Ti3Cu2Ag (001) [P4/nmm] by r²SCAN -> work function Φ 3.7 eV
tetragonal BaO2 by TASK -> calculated energy difference ΔE_g between the smallest direct and fundamental band gaps in TASK 0.00 eV
MnN [F-43m] by r2SCAN+rVV10 -> ΔH_f -0.5 eV per atom
HgZnGe2P4 [I-4] by r2SCAN+rVV10 -> ΔH_f -0.1 eV per atom
IrOs2O6 [Pbcn], neutral O vacancy by r²SCAN -> change in total supercell magnetisation on introducing a vacancy 0.01 Bohr magnetons
ThRu2P2 [Pnma] by r2SCAN+rVV10 -> incompressibility 204 GPa
In3W4Se11 [P321], (0001) surface by r2SCAN+rVV10 -> IP 5.4 eV
Bi3SbS6 [P2_1/m] by r2SCAN+D4 -> ΔH_f -0.4 eV per atom
MgAs2O6 [P-31m] by PBEsol -> crystallographic density D_x 4.95 g/cm³, E_hull (compound itself excluded from the hull) -78 meV atom⁻¹
ScCoSi [Pnma] by r²SCAN -> crystallographic density D_x 5.03 g/cm³, E_hull (compound itself excluded from the hull) -58 meV atom⁻¹, cohesion energy 5.25 eV per atom, total density of states (TDOS) at E_F 0.32 per eV per atom
BaMn2Bi2 [P-3m1] by r2SCAN+rVV10 -> magnetic moment 0.0 μ_B/atom
KIn3Te5 [P2_13] by r2SCAN+rVV10 -> magnetic moment 0.0 μ_B/atom
Ca3V2O8 (20-1) [C2/m] by r2SCAN+U -> IP 5.5 eV
TiCuGe [I4/mmm] by r²SCAN -> elastic shear modulus 82 GPa, modulus of elasticity 208 GPa
Fe4Pd5B [Cm] by r²SCAN -> maximum local magnetic moment 3.34 Bohr magnetons, volume magnetization μ_0M 1.13 T, abs((N_↑ − N_↓)/(N_↑ + N_↓)) at E_F 48 %, lowest energy among non-FM spin configurations, referenced to FM 18 meV per magnetic atom
Ta2NiAl3 [P6_3/mmc] by r²SCAN -> elastic shear modulus 131 GPa, modulus of elasticity 318 GPa
Cu7Si6O18 (11-20) [R3] by r²SCAN -> surface energy σ 0.7 J/m^2
Tl6SiCS7 [R3] by r2SCAN+rVV10 -> crystallographic density D_x 6.14 g/cm³, E_hull (compound itself excluded from the hull) 88 meV atom⁻¹, cohesion energy 3.59 eV per atom
Ti2TaMnCo4 (112) [P4/mmm] by r²SCAN -> work function Φ 4.4 eV
La2Ti2O7 pyrochlore, neutral O vacancy, O-rich conditions by r²SCAN -> E_f 6.0 eV
ordered CdSe0.5S0.5 [P2_13] by r2SCAN+rVV10 -> incompressibility 56 GPa
Y2AlSi2 [Immm] by r²SCAN -> crystallographic density D_x 4.26 g/cm³, E_hull (compound itself excluded from the hull) -7 meV atom⁻¹, cohesion energy 5.01 eV per atom, total density of states (TDOS) at E_F 0.47 per eV per atom
Pb2Mg31Zr15O64 [Pm] by HSE06 -> calculated E_gap 2.8 eV
Ta3Ni4Si4 [Immm] by r²SCAN -> elastic shear modulus 110 GPa, modulus of elasticity 284 GPa
YZr11N16 (20-1) [Pm] by r²SCAN -> surface energy σ 1.7 J/m^2
PrMnB4 [Pbam] by r²SCAN -> incompressibility 165 GPa
ordered In0.2Ga0.8Sb (512) [Imm2] by r²SCAN -> surface energy σ 0.5 J/m^2
FeCo4ZnSi2 [P4/mmm] by r²SCAN -> crystallographic density D_x 7.92 g/cm³, E_hull (compound itself excluded from the hull) 18 meV atom⁻¹, cohesion energy 4.62 eV per atom, total density of states (TDOS) at E_F 0.26 per eV per atom
Ta5Ni13Pd2 [I4/m] by r²SCAN -> incompressibility 241 GPa
Zr3Cu4Sn4 [I-42m] by r²SCAN -> ΔH_f -0.3 eV per atom
Pt2AlGe [P2_1/c] by PBEsol -> ΔH_f -0.7 eV per atom
Na3GaAs2 [Ibam] by r²SCAN -> crystallographic density D_x 3.27 g/cm³, E_hull (compound itself excluded from the hull) 0 meV atom⁻¹, cohesion energy 2.54 eV per atom